At the DFT-r2SCAN level, an In atom (bonded to 6 O; 3.88 Å from the defect) at an O vacancy (charge +2; the missing O was bonded to 3 In; nearest metals In at 2.2 Å, In at 2.3 Å, In at 2.6 Å, Ga at 3.3 Å and Zn at 3.7 Å) in low-density amorphous structure of InGaZnO4 at 4.75 grams per cubic centimetre (remark: not checked against measurements; a learned potential made the glass; includes a lasting rearrangement of the glass; without the cell's charged background, about 0.2 eV higher per unit of positive charge; with the core hole its sign may differ) shows a ΔEB(In 1s, initial state) with respect to the pristine-film In average of -0.26 eV and an initial-state contribution to the In 1s binding energy shift, referenced to the same atom with no defect present of 0.02 eV.